DFT results

formula & space group & case & functional & result & experimental value \\
\hline
HfFeRh$_{2}$ & Fm-3m, No. 225 & - & r2SCAN & crystal density 12.03 g cm⁻³; formation energy with respect to competing phases 127 meV/atom; energy of cohesion 6.03 eV/atom; DOS at E$_{F}$ 1.03 per eV per atom & - \\
C$_{36}$N$_{2}$S$_{5}$ & C2, No. 5 & - & r2SCAN+rVV10 & crystal density 2.22 g cm⁻³; formation energy with respect to competing phases 71 meV/atom; energy of cohesion 6.97 eV/atom & - \\
PtAlCrSe$_{4}$ & Imma, No. 74 & - & r2SCAN+rVV10 & crystal density 6.50 g cm⁻³; formation energy with respect to competing phases 169 meV/atom; energy of cohesion 4.11 eV/atom & - \\
CuCr$_{3}$S$_{5}$ & Pna2$_{1}$, No. 33 & - & r2SCAN & crystal density 4.14 g cm⁻³; formation energy with respect to competing phases 27 meV/atom; energy of cohesion 4.14 eV/atom & - \\
AgScMoO5 & Cmce & - & r2SCAN & crystal density 4.10 g cm⁻³; formation energy with respect to competing phases 43 meV/atom; energy of cohesion 5.63 eV/atom & - \\
Co$_{3}$Ni & Pm-3m, No. 221 & - & r2SCAN & crystal density 9.14 g cm⁻³; formation energy with respect to competing phases 14 meV/atom; energy of cohesion 4.72 eV/atom; DOS at E$_{F}$ 0.73 per eV per atom & - \\
In$_{4}$Si & P2$_{1}$/m, No. 11 & - & r2SCAN & crystal density 6.28 g cm⁻³; energy of cohesion 2.85 eV/atom; DOS at E$_{F}$ 0.309 per eV per atom & - \\
Ti$_{3}$O$_{4}$(SO$_{4}$)$_{2}$ & Cccm, No. 66 & - & r2SCAN+U+rVV10 & crystal density 3.33 g cm⁻³ & - \\
zincblende lithium bromide & - & - & r2SCAN & crystal density 2.89 g cm⁻³; formation energy with respect to competing phases -919 meV/atom; energy of cohesion 3.19 eV/atom & LiBr (Fm-3m): density 3.46 g/cm³ (theoretical density); LiBr (NaCl type, Fm-3m): cohesive energy 3.23 eV per atom \\
NbAl$_{2}$C$_{3}$ & R3m, No. 160 & - & r2SCAN+rVV10 & crystal density 4.23 g cm⁻³; formation energy with respect to competing phases 483 meV/atom; energy of cohesion 6.10 eV/atom; DOS at E$_{F}$ 0.33 per eV per atom & - \\
LiNiVO4 & C2/c & - & r2SCAN+U & crystal density 4.36 g cm⁻³ & LiNiVO4 (spinel, Fd-3m): density 4.328 g/cm³ (X-ray density) \\
Cr$_{2}$InSi & P-1, No. 2 & - & r2SCAN & crystal density 6.47 g cm⁻³; formation energy with respect to competing phases 89 meV/atom; energy of cohesion 3.57 eV/atom; DOS at E$_{F}$ 0.50 per eV per atom & - \\
Ag$_{2}$ZnRuO$_{4}$ & P2/m, No. 10 & - & r2SCAN & crystal density 7.26 g cm⁻³; formation energy with respect to competing phases 7 meV/atom; energy of cohesion 4.02 eV/atom & - \\
ScRhCu$_{2}$ & P3, No. 143 & - & r2SCAN & crystal density 8.09 g cm⁻³; formation energy with respect to competing phases 37 meV/atom; energy of cohesion 4.81 eV/atom; DOS at E$_{F}$ 0.30 per eV per atom & - \\
NiZn$_{2}$Al & P6$_{3}$/mmc, No. 194 & - & r2SCAN & crystal density 6.61 g cm⁻³; energy of cohesion 3.07 eV/atom; DOS at E$_{F}$ 0.23 per eV per atom & - \\
magnesium hafnate & R3c, No. 161 & - & r2SCAN & crystal density 7.33 g cm⁻³; energy of cohesion 6.76 eV/atom & - \\
KTc$_{4}$O$_{8}$ & C2/m, No. 12 & non-spin-polarized & r2SCAN & crystal density 6.26 g cm⁻³; energy of cohesion 5.32 eV/atom; DOS at E$_{F}$ 0.862 per eV per atom & - \\
Rh$_{2}$FeAl & P4/mmm, No. 123 & - & r2SCAN & crystal density 9.06 g cm⁻³; formation energy with respect to competing phases 8 meV/atom; energy of cohesion 5.50 eV/atom; DOS at E$_{F}$ 0.27 per eV per atom & - \\
ZrMn3Rh4Ga2 & R-3m & - & r2SCAN & crystal density 9.15 g cm⁻³; formation energy with respect to competing phases 24 meV/atom; energy of cohesion 4.93 eV/atom; DOS at E$_{F}$ 0.59 per eV per atom & - \\
K2Ba2Fe3Ru5As4P4 & Cmm2 & - & PBEsol & crystal density 6.19 g cm⁻³; formation energy with respect to competing phases 50 meV/atom; DOS at E$_{F}$ 0.47 per eV per atom & - \\
BaLa5Ir3 & P3m1 & - & r2SCAN & crystal density 7.50 g cm⁻³; formation energy with respect to competing phases 26 meV/atom; energy of cohesion 5.41 eV/atom; DOS at E$_{F}$ 0.55 per eV per atom & - \\
Au$_{3}$AlO$_{4}$ & P-1, No. 2 & - & r2SCAN & crystal density 10.94 g cm⁻³; formation energy with respect to competing phases 78 meV/atom; energy of cohesion 4.18 eV/atom & - \\
LaMg$_{3}$As$_{3}$ & Pnnm, No. 58 & - & r2SCAN+rVV10 & crystal density 4.10 g cm⁻³; energy of cohesion 3.76 eV/atom & - \\
CuNi$_{4}$Se$_{5}$ & Pnma, No. 62 & - & r2SCAN+rVV10 & crystal density 6.96 g cm⁻³; formation energy with respect to competing phases 21 meV/atom; energy of cohesion 4.04 eV/atom; DOS at E$_{F}$ 0.31 per eV per atom & - \\